formula & method & orientationally averaged effective hole mass (harmonic average) [m_0] \\
\hline
marcasite FeS$_{2}$ & DFT-r2SCAN & 0.830 \\